Relaxed structures from a DFT study of the reaction O-H* + B(OiPr)3 → O-B(OiPr)2* + iPrOH (first ligand exchange) on hydroxylated α-Al2O3(0001), with 15.3 bridging OH per nm²

They can include metastable forms, forms that only their symmetry keeps from distorting, and reference structures, such as a clean host or a free molecule. Many lattices were held, and may come from another functional. Learned potentials proposed many of the starting structures, and made any amorphous part.

A slab (49 Al, 1 B, 9 C, 42 H and 87 O atoms), relaxed in r2SCAN+rVV10 with the first 35 atoms held:
188
Lattice="12.5758 0 0 -6.2879 10.891 0 0 0 25" pbc="T T F"
Al 0.001 0 6
Al 8.085 1.556 6
Al 3.594 3.112 6
Al -0.897 4.668 6
Al 7.187 6.224 6
Al 2.696 7.78 6
Al -1.796 9.335 6
O 11.002 0.59 6.137
O 1.299 1.069 6.137
O 3.871 1.453 6.137
O 6.511 2.146 6.137
O 9.383 2.625 6.137
O -0.621 3.009 6.137
O 2.019 3.702 6.137
O 4.892 4.181 6.137
O 7.464 4.565 6.137
O -2.472 5.258 6.137
O 0.401 5.737 6.137
O 2.972 6.121 6.137
O 5.612 6.814 6.137
O -4.091 7.293 6.137
O -1.519 7.677 6.137
O 1.121 8.369 6.137
O 3.994 8.848 6.137
O 6.565 9.233 6.137
O -3.37 9.925 6.137
O -0.498 10.404 6.137
O 2.074 10.789 6.137
Al 5.391 1.038 7.002
Al 0.899 2.594 7.002
Al 8.984 4.149 7.002
Al 4.492 5.705 7.002
Al 0.001 7.261 7.002
Al -4.491 8.817 7.002
Al 3.594 10.373 7.002
Al 2.696 0.518 7.279
Al 10.78 2.074 7.279
Al 6.29 3.631 7.277
Al 1.798 5.187 7.278
Al -2.695 6.743 7.277
Al 5.39 8.299 7.281
Al 0.9 9.855 7.278
O 4.278 0.067 8.278
O 6.789 0.559 8.276
O 9.6 0.932 8.276
O -0.213 1.622 8.279
O 2.296 2.118 8.281
O 5.109 2.488 8.276
O 7.868 3.178 8.277
O 10.38 3.671 8.274
O 0.619 4.042 8.28
O 3.375 4.731 8.279
O 5.886 5.225 8.276
O 8.697 5.599 8.273
O -1.115 6.29 8.274
O 1.4 6.78 8.277
O 4.203 7.151 8.28
O 6.97 7.847 8.276
O -3.092 8.34 8.274
O -0.281 8.711 8.275
O 2.481 9.401 8.278
O 4.991 9.893 8.277
O -4.773 10.269 8.278
Al 3.6 3.11 9.142
Al -0.899 4.666 9.144
Al 7.184 6.224 9.144
Al -1.793 9.334 9.147
Al 8.09 1.554 9.151
Al 2.694 7.78 9.153
Al -6.287 10.89 9.155
Al 5.395 1.035 9.606
Al 0.895 2.594 9.611
Al 8.975 4.151 9.604
Al 4.488 5.705 9.609
Al 0 7.263 9.602
Al -4.494 8.82 9.607
Al 3.595 10.367 9.61
O 0.199 5.627 10.445
O 8.307 7.186 10.449
O 8.365 0.122 10.459
O 11.188 0.478 10.462
O 1.113 0.968 10.469
O 3.868 1.671 10.45
O 6.695 2.036 10.464
O 9.194 2.522 10.458
O -0.629 3.231 10.454
O 2.209 3.592 10.493
O 4.691 4.074 10.464
O 7.458 4.793 10.455
O -2.295 5.147 10.46
O 2.967 6.312 10.48
O 5.794 6.709 10.458
O -1.515 7.902 10.459
O 1.314 8.251 10.454
O 3.808 8.729 10.462
O 6.566 9.462 10.457
O -3.179 9.812 10.461
O -0.676 10.297 10.461
Al 2.695 0.509 11.379
Al 10.777 2.07 11.377
Al 6.286 3.638 11.393
Al 1.757 5.178 11.379
Al -2.691 6.746 11.381
Al 5.401 8.308 11.405
Al 0.917 9.844 11.38
Al 12.551 0.014 11.732
Al 8.058 1.587 11.719
Al 3.594 3.106 11.698
Al -0.941 4.685 11.707
Al 7.186 6.252 11.701
Al 2.696 7.769 11.721
Al -1.806 9.355 11.713
O 6.005 5.155 12.549
O 6.955 0.433 12.608
H 4.838 0.601 12.639
O 9.601 1.114 12.564
O -0.424 1.545 12.626
O 2.477 1.982 12.624
H 0.329 2.163 12.633
O 5.125 2.656 12.554
O 7.654 3.113 12.62
O -2.052 3.552 12.606
O 0.59 4.213 12.553
O 8.713 5.767 12.559
O -1.319 6.212 12.618
H 4.508 6.419 12.628
O 1.532 6.657 12.554
H -0.564 6.828 12.616
O 4.227 7.353 12.631
O 6.781 7.761 12.599
O -2.932 8.225 12.601
O -0.266 8.881 12.571
O 2.295 9.304 12.608
O 5.131 9.777 12.583
H 3.063 9.906 12.609
O -4.761 10.434 12.556
O -2.205 10.876 12.62
H 8.403 3.734 12.651
O 3.162 4.584 12.729
H 7.519 8.393 12.651
H 7.37 0.159 13.432
H 2.933 1.627 13.394
H -1.63 3.259 13.418
H 0.771 4.546 13.439
H -2.535 7.934 13.427
H 9.763 1.411 13.46
H 5.208 2.98 13.458
H 6.23 4.917 13.451
H 8.848 6.041 13.467
H 1.665 6.461 13.487
H -0.131 9.201 13.464
H 5.364 9.481 13.476
H -4.604 10.649 13.476
B 3.176 4.589 14.074
H 4.476 7.974 14.297
O 2.049 5.072 14.743
H 3.373 10.572 14.695
O 4.287 4.13 14.753
H 2.177 8.369 14.897
H 0.553 2.831 14.976
O 4.899 8.326 15.116
H 6.079 6.076 15.22
H -0.505 5.146 15.325
H 6.805 4.445 15.453
H 2.171 2.512 15.613
H 11.103 0.013 15.671
C 3.828 10.433 15.68
C 1.235 3.043 15.806
C 6.118 5.195 15.867
C 2.595 8.256 15.905
C 1.467 4.537 15.952
C 4.738 4.589 16.045
C 3.946 8.944 15.979
H 2.69 7.191 16.125
C 0.175 5.299 16.17
H 0.368 6.37 16.259
H 9.494 0.042 16.43
H 4.056 5.372 16.397
H 5.398 2.626 16.612
H 1.895 8.697 16.623
H 0.8 2.64 16.725
H 2.15 4.728 16.79
H 6.514 5.518 16.834
C 4.75 3.415 17.005
H 4.357 8.823 16.991
H 3.751 2.998 17.15
H -0.32 4.955 17.082
H 5.138 3.725 17.978

A slab (49 Al, 1 B, 6 C, 34 H and 86 O atoms), relaxed in r2SCAN+rVV10 with the first 35 atoms held:
176
Lattice="12.5758 0 0 -6.2879 10.891 0 0 0 25" pbc="T T F"
Al 0.001 0 6
Al 8.085 1.556 6
Al 3.594 3.112 6
Al -0.897 4.668 6
Al 7.187 6.224 6
Al 2.696 7.78 6
Al -1.796 9.335 6
O 11.002 0.59 6.137
O 1.299 1.069 6.137
O 3.871 1.453 6.137
O 6.511 2.146 6.137
O 9.383 2.625 6.137
O -0.621 3.009 6.137
O 2.019 3.702 6.137
O 4.892 4.181 6.137
O 7.464 4.565 6.137
O -2.472 5.258 6.137
O 0.401 5.737 6.137
O 2.972 6.121 6.137
O 5.612 6.814 6.137
O -4.091 7.293 6.137
O -1.519 7.677 6.137
O 1.121 8.369 6.137
O 3.994 8.848 6.137
O 6.565 9.233 6.137
O -3.37 9.925 6.137
O -0.498 10.404 6.137
O 2.074 10.789 6.137
Al 5.391 1.038 7.002
Al 0.899 2.594 7.002
Al 8.984 4.149 7.002
Al 4.492 5.705 7.002
Al 0.001 7.261 7.002
Al -4.491 8.817 7.002
Al 3.594 10.373 7.002
Al 2.696 0.518 7.279
Al 10.78 2.074 7.279
Al 6.29 3.631 7.277
Al 1.798 5.187 7.278
Al -2.694 6.743 7.276
Al 5.389 8.299 7.281
Al 0.9 9.854 7.278
O 4.277 0.067 8.278
O 6.789 0.56 8.276
O 9.6 0.932 8.277
O -0.214 1.622 8.28
O 2.296 2.118 8.283
O 5.109 2.488 8.276
O 7.869 3.177 8.278
O 10.38 3.671 8.275
O 0.619 4.042 8.281
O 3.375 4.73 8.278
O 5.886 5.224 8.276
O 8.698 5.6 8.273
O -1.116 6.29 8.274
O 1.399 6.78 8.275
O 4.204 7.151 8.28
O 6.971 7.848 8.276
O -3.092 8.34 8.274
O -0.282 8.711 8.274
O 2.481 9.402 8.276
O 4.992 9.894 8.277
O -4.773 10.269 8.279
Al 3.6 3.111 9.142
Al -0.899 4.667 9.143
Al 7.185 6.223 9.143
Al -1.793 9.334 9.147
Al 8.089 1.553 9.151
Al 2.693 7.78 9.156
Al -6.287 10.89 9.156
Al 5.395 1.035 9.606
Al 0.896 2.595 9.611
Al 8.977 4.149 9.603
Al 4.488 5.707 9.608
Al 0.002 7.265 9.602
Al -4.494 8.82 9.606
Al 3.592 10.368 9.61
O 0.198 5.627 10.444
O 8.363 0.124 10.459
O 11.188 0.476 10.467
O 1.112 0.968 10.47
O 3.869 1.673 10.453
O 6.694 2.037 10.464
O 9.194 2.521 10.461
O -0.628 3.23 10.458
O 2.208 3.594 10.495
O 4.692 4.075 10.464
O 7.462 4.792 10.453
O -2.294 5.145 10.46
O 2.965 6.313 10.473
O 5.802 6.708 10.454
O 8.309 7.188 10.452
O -1.515 7.902 10.457
O 1.315 8.252 10.452
O 3.806 8.733 10.457
O 6.566 9.46 10.462
O -3.181 9.812 10.463
O -0.678 10.296 10.461
Al 2.695 0.511 11.377
Al 10.776 2.068 11.381
Al 6.288 3.638 11.387
Al 1.758 5.186 11.375
Al -2.688 6.745 11.377
Al 5.391 8.298 11.401
Al 0.918 9.84 11.38
Al 12.551 0.011 11.732
Al 8.057 1.583 11.72
Al 3.593 3.111 11.701
Al -0.939 4.683 11.707
Al 7.189 6.254 11.7
Al 2.706 7.775 11.733
Al -1.807 9.356 11.712
O 6.012 5.153 12.542
O 1.531 6.66 12.544
O 6.946 0.434 12.606
H 4.841 0.597 12.638
O 9.599 1.107 12.566
O -0.423 1.542 12.63
O 2.478 1.984 12.626
H 0.33 2.16 12.636
O 5.123 2.664 12.561
O 7.654 3.111 12.621
O -2.051 3.551 12.608
H 8.404 3.73 12.649
O 0.593 4.218 12.559
O 8.715 5.768 12.56
O -1.317 6.212 12.618
H 4.515 6.428 12.615
H -0.561 6.828 12.609
O 4.242 7.359 12.607
O 6.791 7.769 12.609
O -2.931 8.223 12.603
H 7.537 8.392 12.631
O -0.271 8.877 12.566
O 2.28 9.303 12.615
O 5.122 9.775 12.586
O -4.761 10.435 12.562
O -2.207 10.877 12.622
O 3.164 4.591 12.728
H 3.045 9.904 12.651
H 7.356 0.154 13.429
H 2.944 1.626 13.39
H -1.627 3.256 13.419
H 0.766 4.573 13.437
H 6.236 4.902 13.44
H -2.518 7.928 13.42
H 5.377 9.407 13.436
H 9.762 1.381 13.468
H 5.223 2.99 13.461
H 8.855 6.054 13.463
H 1.663 6.484 13.481
H -0.112 9.179 13.461
H -4.604 10.684 13.473
B 3.2 4.655 14.067
O 2.082 5.152 14.747
O 4.327 4.245 14.757
H 0.607 2.9 14.981
H 5.923 6.354 15.019
H 6.834 4.877 15.443
H -0.461 5.236 15.358
H 2.226 2.591 15.624
C 1.285 3.116 15.813
C 6.05 5.571 15.772
C 1.516 4.611 15.958
C 4.752 4.82 16.008
C 0.23 5.377 16.196
H 3.992 5.537 16.34
H 0.434 6.446 16.289
H 0.851 2.714 16.732
H 5.639 2.976 16.656
H 6.39 6.037 16.702
H 2.206 4.793 16.791
C 4.909 3.704 17.022
H -0.256 5.032 17.112
H 3.964 3.185 17.194
H 5.266 4.1 17.976
